revTPSS predicts that Ru3Si2Y (space group P6/mmm) ((11-20)-plane biaxial strain: -1.5%, cell clamped out of plane) has a density of electronic states g(E) within roughly 0.2 eV on either side of the Fermi level of 0.853 states/eV per atom. DFT (r2SCAN) predicts that GeO8SiZr2 (space group Cm) has a theoretical density of 4.509 g/cm3, an average nearest-neighbor distance ⟨dNN⟩ of 1.808 angstrom, a cell parameter a of 12.16 angstrom, a lattice constant b of 3.759 angstrom, a c-axis length of 6.942 angstrom and a conventional unit-cell parameter β of 107.4 degrees. DFT-LDA predicts that C15 V2Zr (space group Fd-3m) has a density of electronic states g(E) within roughly 0.2 eV on either side of the Fermi level of 1.826 states/eV per atom. revPBE predicts that Ge3SiSn2 (space group Cm) has a calculated bandgap energy of 0.00 eV.